Simulation summary

| Crystal | Symmetry | Case | Theory | Remark | Result |
|---|---|---|---|---|---|
| Sr3SnCl8 | I4/mmm, no. 139 | - | r²SCAN+rVV10 | - | strongest IR peak position 127 cm^-1; IR intensity of the strongest mode 592 km/mol per formula unit; total integrated infrared absorption intensity per unit volume 7.04 km/mol per Å³; strongest IR peak intensity normalized to the sum of all IR intensities 25 %; ω_max(Γ) without LO-TO splitting 216 cm^-1 |
| Li3TbTe3 | R-3, no. 148 | (0001)-oriented surface | r²SCAN+rVV10 | 4f levels left out | IP 4.77 eV |
| cubic double perovskite Ba2YNbO6 | - | - | AFQMC on cohesion (against r²SCAN) | - | change in cohesive energy on going from DFT to auxiliary-field QMC 0.06 eV atom⁻¹ |
| ordered In0.75Al0.25P | I-42m, no. 121 | light: 638, lifetime: 1, gap: HSE06, bands: semilocal | AMSET (on r²SCAN's bands) | - | electron mobility in the cell 1366.4 cm² V⁻¹ s⁻¹; hole mobility in the cell 111.3 cm² V⁻¹ s⁻¹ |